Computed values

## clean C54 TiSi2(001) surface, surface Ti atom (bonded to 8 Si, and to F of the adsorbate; 0.1 Å above the adsorbate-free surface's top heavy atom; one of 4 alike) beside reacted MoF6 (split into F4Mo (on Si and Ti) and 2 × F (on Ti)), surface coverage 0.64 nm⁻²
r2SCAN+rVV10 results
remark: the thin slab distorts; the surface is metastable, as it has a lower form; other products may be lower
minimum bond distance r_min(Ti–Si): 2.60 Å
Ti-Si bond length (max): 2.87 Å
d(Ti–F_ads): 1.98 Å